First-principles data

* PuCu<sub>5</sub>Al<sub>7</sub> in Imm2: DFT-r2SCAN average energy of a set of vacancies 1.20 eV
* YFe4Ge2 in Pnnm: DFT-r2SCAN average energy of a set of vacancies 1.72 eV
* LaMn2Ge2 in I4/mmm: DFT-r2SCAN average energy of a set of vacancies 1.61 eV
* CsCl-type PdIn: DFT-PBEsol average energy of a set of vacancies 0.38 eV
* Cr3Si-type Nb<sub>3</sub>Si: DFT-r2SCAN average energy of a set of vacancies 1.92 eV
* NiRhAl<sub>2</sub> in P4/mmm: DFT-r2SCAN average energy of a set of vacancies 1.16 eV
* Pt5Ga3 in Cmmm: DFT-r2SCAN average energy of a set of vacancies 0.02 eV
* LaMg4Al2 in Cmmm: DFT-r2SCAN average energy of a set of vacancies 1.23 eV